Computed values

## Hf2TiMoSi2 (P21/m)
HSE12s results
calculated energy band gap: 0.00 eV

## TlHCl2 (P21/m), sheet, 3 layers
SCAN+rVV10 results
valence band maximum below the vacuum level: 7.15 eV

## PbCdS2 (P1), neutral S-on-Pb antisite (site 3 of 3), 24-atom cell, from the pure elements
LDA results
remark: doubtful: it includes the strain energy of another functional's geometry
E_form: 1.68 eV

## Sn14SiC (I-42m)
vdW-DF-C09 results
remark: doubtful: it includes the strain energy of another functional's geometry
enthalpy of mixing ΔH_mix from the P-4m2 end members Sn7Si and Sn7C: -19.73 meV atom⁻¹

## NiCuAl2 (Fm-3m), (1 1 0)-oriented surface, 4.1 Å thick layer
r2SCAN results
DOS near EF (about ±0.2 eV): 0.323 states/eV per atom

## Zr2O (P-31m), neutral Zr vacancy, 27-atom cell, Zr-rich
PBEsol results
E_form: 3.16 eV

## Nb2Ru (P-3m1), neutral point defect V_Nb (next to 2 Nb and 6 Ru), supercell of 54 atoms, under ruthenium-rich conditions
HSE06 results
remark: doubtful: it includes the strain energy of another functional's geometry
E_form: 3.23 eV

## cadmium tin phosphide chalcopyrite, point defect Si_Sn, 1 of 8 replaced
TASK results
calculated largest energy gap near the Fermi level: 1.593 eV
calculated E_LUMO − E_HOMO: 1.593 eV
measured: undoped CdSnP2 (I-42d): band gap 1.16 eV (300 K, reflectance spectra)

## Mg2Rh3Si (Cmmm)
PBEsol results
lowest optical phonon frequency at Γ (imaginary shown as negative): 108.3 1/cm

## InGa2PAs2 (P3m1)
HSE06 results
calculated largest energy gap near the Fermi level: 0.697 eV
calculated E_LUMO − E_HOMO: 0.697 eV

## Co3NiSiGe (Pmn2_1), neutral point defect Ni_Co (next to 5 Co, 3 Ge, 3 Ni and 2 Si), 24-atom supercell, elemental reference states
PBEsol results
E_form: -0.16 eV

## CuAg3Cd2Si2S4Te4 (C2)
r2SCAN results
heat of formation: -0.36 eV/atom

## Mo2P3 (P-6m2), point defect As_P (6-fold site), 1 of 21 replaced
r2SCAN+D3(BJ) results
DOS near EF (about ±0.4 eV): 0.201 states/eV per atom

## Sb6S2Te7 (C2/m)
HSE06 results
calculated energy band gap: 0.55 eV

## Nb3MoRu2, (010) film, about 13 Å thick ({110} on the underlying cubic axes)
HSE06 results
DOS near EF (about ±0.2 eV): 0.536 states/eV per atom

## dihafnium silicide (I4/mcm)
r2SCAN+SOC results
DOS near EF (about ±0.4 eV): 0.414 states/eV per atom

## RaGaAs (P3m1), (11-20)-oriented surface, 8.7 Å thick layer
HISS results
electron affinity: 2.67 eV

## gallium niobate (Pnc2), (0 1 0)-oriented surface, 4.7 Å thick layer
optPBE-vdW results
calculated energy band gap: 3.52 eV

## ScTiSnN (P6_3mc), (10-10)-oriented surface, 13.7 Å thick layer
r2SCAN results
surface formation energy: 1.92 J m-2

## YbPt2 (Fd-3m), point defect Cu_Pt, 1 of 16 replaced
HSE06 results
DOS near EF (about ±0.4 eV): 0.535 states/eV per atom

## Ag6Cu (R-3m), (11-20) surface, 4.3 Å film
PET-MAD-S 1.6 (machine-learned potential) results
surface formation energy: 1.17 J m-2

## RhPt3 (Pm-3m), (1 1 1)-oriented surface, 6.7 Å thick layer
r2SCAN results
surface formation energy: 1.89 J m-2

## ordered Ag2S0.5Se0.5 (P4mm), point defect Zn_Ag, 1 of 16 replaced
PBEsol results
ΔE_sub: 0.43 eV

## GaGeSb (R-3m), (10-11)-oriented surface, 14.5 Å thick layer
r2SCAN results
mean nearest-neighbour distance: 2.531 Å
geometric slab thickness excluding atomic radii: 13.44 Å
minimum interatomic distance: 2.450 Å

## CaYPd4Al2 (P-6m2)
r2SCAN results
cell parameter a: 4.329 Å
unit-cell edge length c: 9.410 Å

## Zr2ZnAl (Amm2), (0 1 0)-oriented surface, 10.1 Å thick layer
LDA results
work function: 3.56 eV

## HfFeGe (I4/mmm), (1 0 0)-oriented surface, 3.7 Å thick layer
PBEsol+SOC results
DOS near EF (about ±0.2 eV): 1.032 states/eV per atom
maximum local spin moment: 1.548 μ_B
maximum on-site orbital magnetic moment (absolute value): 0.053 μ_B

## Ti3Si2Ge4 (C2)
vdW-DF-cx results
remark: doubtful: it includes the strain energy of another functional's geometry
heat of formation: -0.50 eV/atom

## FeSi-type ruthenium monosilicide (P2_13), vanadium atom occupying a Ru lattice site, 1 of 16 replaced
r2SCAN results
ΔE_sub: 0.35 eV

## PoBiBr (P3m1), free-standing 2D crystal, 3-layer slab
LDA results
remark: doubtful: the k-mesh, or the interpolation on it, may be too coarse
work function: 4.20 eV

## W2Mo2STe7 (P1), point defect Sb_Te (site 6 of 7), 1 of 14 replaced
MGGAC results
remark: doubtful: the moment doesn't fit the electron count, so bands are partly filled on this k-mesh
calculated largest energy gap near the Fermi level: 0.446 eV
calculated E_LUMO − E_HOMO: 0.000 eV

## ordered Mg0.25Zn0.75O (P2_1/m), neutral point defect V_Zn (site 1 of 3), 32 atoms/cell
PBEsol+D3(BJ) results
net spin magnetization integrated over the cell: 2.001 μ_B
maximum local spin moment: 0.164 μ_B